Simulation summary

Within LAK on r2SCAN geometries, an In atom (neighbours O at 2.10, 2.12, 2.16, 2.18 and 2.26 Å; nearest metal Zn at 2.88 Å; 2.52 Å from the defect) at an O vacancy (charge +1; the missing O was bonded to 3 In; nearest metals In at 2.1 Å, In at 2.3 Å, In at 2.5 Å, Ga at 3.2 Å and Zn at 3.6 Å) in low-density amorphous structure of InGaZnO$_{4}$ at 4.75 grams per cubic centimetre (remark: a learned potential made the glass; it may ionize in a larger cell; this form is never the stable one in HSE06) is found to have a s-orbital spin population in the atom's PAW sphere of 0.021 electrons, a p component of the local spin magnetization in the PAW sphere of 0.004 electrons and a d spin density integrated over the atom's PAW sphere of 0.002 electrons.